Computed values

a-SiO2 with 4.1 F/nm², ligand transfer F* + In(CH3)3 → CH3* + InF(CH3)2, which hands CH3 to a top Si atom (originally bonded to 3 O and 1 F), 1.45 nm² surface cell; transition-state theory on r²SCAN+rVV10 (remark: this method missed its lab check on barriers; one patch of a glass that a learned potential made; the surface is metastable, as it has a lower form); lg(r/s⁻¹) per free surface site at 150 °C, starting from the gas at a pressure of 1 Torr -8.4; lg(r/s⁻¹) per free surface site at 250 °C, starting from the gas at a pressure of 1 Torr -6.8; lg(r/s⁻¹) per free surface site at 350 °C, starting from the gas at a pressure of 1 Torr -5.8; lg(k/s⁻¹) at 150 °C, reactant already adsorbed -4.2; lg(k/s⁻¹) at 250 °C, reactant already adsorbed -1.3; lg(k/s⁻¹) at 350 °C, reactant already adsorbed 0.7